First-principles data

With DFT (r2SCAN), we obtain for InY3As2Te2 [P63/mmc, hexagonal] a density of 5.70 g/cm³, an energy above competing phases of 29 meV/atom, a cohesive energy of 4.60 eV/atom and a states at Fermi level of 0.10 per eV per atom.